HISS predicts that a vacancy–hydrogen defect pair (Vac_Hf–Hᵢ) in baddeleyite-type HfO₂ (M_tot = 1 μ_B at q = -2, M_tot = 0 μ_B at q = -3) (remark: one charge is never the lowest (negative U); such values missed their lab check) has an E_rel (q = -2, from the q = -3 geometry) of 1.56 eV, a mean number of phonons emitted (Huang–Rhys factor) on relaxing in charge state -2 from the charge -3 geometry of 41, an effective harmonic phonon energy of the q = -2 potential energy curve in the -2/-3 configuration coordinate diagram of 34 meV, an E_rel (q = -3, from the q = -2 geometry) of 1.77 eV, a mean number of phonons emitted (Huang–Rhys factor) on relaxing in charge state -3 from the charge -2 geometry of 45 and an effective harmonic phonon energy of the q = -3 potential energy curve in the -2/-3 configuration coordinate diagram of 36 meV.
HISS gives substitutional silicon on the aluminum site (Si_Al) in α-Al₂O₃ (M_tot = 0 μ_B at q = +1, M_tot = 1 μ_B at q = 0) (remark: one charge is never the lowest (negative U); such values missed their lab check) an E_rel (q = +1, from the q = 0 geometry) of 3.18 eV, a mean number of phonons emitted (Huang–Rhys factor) on relaxing in charge state +1 from the charge 0 geometry of 49, an effective harmonic phonon energy of the q = +1 potential energy curve in the +1/0 configuration coordinate diagram of 62 meV, an effective harmonic phonon energy of the q = 0 potential energy curve in the +1/0 configuration coordinate diagram of 46 meV and an emission linewidth at 0 K for hole capture by the 0 charge state of 0.84 eV.
DD-r²SCAN predicts that a carbon–phosphorus defect pair (C_O–P_Si) in α-quartz SiO₂ [#154] (M_tot = 0 μ_B at q = +3, M_tot = 1 μ_B at q = +2) (remark: one charge is never the lowest (negative U); the pair isn't bound at some charges; an unsure charge correction; such values missed their lab check) has an E_rel (q = +3, from the q = +2 geometry) of 2.14 eV and an E_rel (q = +2, from the q = +3 geometry) of 2.94 eV.
r²SCAN predicts that an iron–nitrogen defect pair (Fe_Ga–Nᵢ) in GaN (M_tot = 4 μ_B at q = 0, M_tot = 3 μ_B at q = -1) (remark: such values missed their lab check) has an E_rel (q = 0, from the q = -1 geometry) of 0.51 eV, a mean number of phonons emitted (Huang–Rhys factor) on relaxing in charge state 0 from the charge -1 geometry of 14, an effective harmonic phonon energy of the q = 0 potential energy curve in the 0/-1 configuration coordinate diagram of 30 meV, an E_rel (q = -1, from the q = 0 geometry) of 0.73 eV, a mean number of phonons emitted (Huang–Rhys factor) on relaxing in charge state -1 from the charge 0 geometry of 15 and an effective harmonic phonon energy of the q = -1 potential energy curve in the 0/-1 configuration coordinate diagram of 42 meV.
HSE gives substitutional vanadium on the aluminum site in AlN (M_tot = 1 μ_B at q = +1, M_tot = 2 μ_B at q = 0) (remark: such values missed their lab check) an E_rel (q = +1, from the q = 0 geometry) of 0.82 eV, a mean number of phonons emitted (Huang–Rhys factor) on relaxing in charge state +1 from the charge 0 geometry of 9.0, an effective harmonic phonon energy of the q = +1 potential energy curve in the +1/0 configuration coordinate diagram of 85 meV, an E_rel (q = 0, from the q = +1 geometry) of 0.83 eV, a mean number of phonons emitted (Huang–Rhys factor) on relaxing in charge state 0 from the charge +1 geometry of 9.5 and an effective harmonic phonon energy of the q = 0 potential energy curve in the +1/0 configuration coordinate diagram of 81 meV.